Simulation summary

## Si$_3$H$_8$* → SiH$_3$SiH$_2$* + SiH$_3$* on Si-terminated CoSi$_2$(111) with 6.3 CH$_2$CHCH$_2$ nm⁻² preadsorbed, 1.12 nm² cell
RPBE//rev-vdW-DF2 results
remark: the surface itself rearranges; the search may have missed a lower arrangement of the layer; no saddle, and the path may rise further; the reactant is unbound in this method, so this means little
energy of the proposed path's top above the adsorbed reactant: 2.85 eV

## a free-standing (110) film of 10 cation layers cut from rock salt (Fm-3m) ZnO, 2×2 cell, with 3 HF taken up on each face per 51 Å² cell
PBEsol on r²SCAN+rVV10 geometries results
remark: not checked against measurements
surface energy (mean of both faces, relative to the crystal and free HF at 0 K): -0.41 J/m²
energy relative to the bulk wurtzite (P63mc) phase and free HF at 0 K: 160.4 meV per cation
energy of the crystal that it was cut from relative to the bulk wurtzite (P63mc) phase: 226.5 meV per cation
energy change from the bare film (per HF taken up, negative if favorable): -2.158 eV

## SiH$_3$CH$_3$* → CH$_3$* + SiH$_3$* on Si-terminated NbSi$_2$(10$\bar{1}$2) with 13.7 preadsorbed Si atoms/nm², 1.53 nm² cell
harmonic transition-state theory on RPBE//rev-vdW-DF2 results
remark: the layer has a lower arrangement that the search missed
log10 of the reaction probability per collision from the gas (300 °C): -22.1

## unsaturated bond on a Si atom bonded to three other Si atoms, close to the interface of HfO$_2$ on Si(001), 0.6 Å into the Si from interface 1, the upper (001) face of Si against HfO2, total charge 0, reaction: Si• + H2 → Si-H + H
r²SCAN+rVV10 results
remark: one path at one site in one model; the same calculation in HSE06 missed its lab check
reaction energy from separated reactants to separated products: 1.35 eV

## Al$_2$O$_3$ on SiO$_2$ (both amorphous), Al atom (bonded to 3 O at 1.74 to 1.89 Å and 1 Al at 2.67 Å; 1.4 Å from the defect's centre; at the interface) at an O vacancy (charge 0; 0.5 Å into the amorphous Al2O3 from the interface) in a stack
PBEsol ΔSCF on HSE06 geometries results
remark: atoms' shifts narrowly missed their lab check; one small model of the interface; the frozen core made Al's shifts 12% off in test molecules
core-level Al 2p binding-energy shift (relative to the same atom without the defect): -0.47 eV
initial-state part of the Al 2p shift (relative to the same atom without the defect): 0.04 eV
final-state (screening) part of the Al 2p shift (relative to the same atom without the defect): -0.51 eV

## interstitial Ni in amorphous As$_2$Se$_3$, charge +1, mean over cells
DD-PBE0 on r²SCAN geometries results
remark: the same calculation in r2SCAN missed its lab check; a learned potential made the glass; an electronic state is unsure; the guest binds to a flaw of the glass in some cells; a lower path may be missing
barrier to migrate 10 Å from its lowest site: 1.00 eV

## ZrSiO$_4$ (I4$_1$/amd), O vacancy adjacent to F at the O position (V$_\text{O}$–F$_\text{O}$), charge -2, spin 1/2, about Cs symmetry, nucleus: F with 2 Zr at 2.08 to 2.26 Å, part of the defect, 4.32 Å from the atom with the most spin
DFT-HSE06 results
remark: in a test radical the isotropic part was over 25% off the all-electron value
isotropic ¹⁹F hyperfine coupling a: -38.3 MHz
axial ¹⁹F hyperfine coupling b (A∥ = a + 2b): -3.87 MHz

## amorphous indium gallium zinc oxide with an atomic ratio of In:Ga:Zn = 1:1:4, In atom (with a share of the trapped electrons; neighbours O at 2.08, 2.09 and 2.12 Å; nearest metal In at 2.77 Å; 3.54 Å from the defect) at interstitial H (charge -1; as a hydroxyl; nearest metals Zn at 2.5 Å, Zn at 2.5 Å, In at 2.7 Å, Zn at 2.7 Å and Zn at 2.8 Å)
HSE06 on r²SCAN geometries results
remark: such values missed their lab check, which had only other elements; a learned potential made the glass; metals trap two of the electrons, and in HSE06 such forms are almost never as stable as charge +1; includes a lasting rearrangement of the glass
quadrupole coupling C_Q of ¹¹⁵In: -212 MHz
field-gradient asymmetry η: 0.68